Calculated properties

Within DFT-r2SCAN, Si3Ge (P-4m2) with In on 4.17% of the Si sites (1.5×10²¹ cm⁻³) (ordered alloy, periodic array of neutral dopants, site beside 2 Si and 2 Ge, at the undoped r2SCAN lattice, a competing form, moved to the site beside 4 Si, site symmetry -42m) (remark: not checked against measurements) is found to have an energy relative to the preferred form with site symmetry mm2 of 0.17 eV, an interatomic distance from In averaged over its first nearest neighbors (1NN) of 2.519 Å and a displacement Δr of In relative to the host lattice site of 0.00 Å.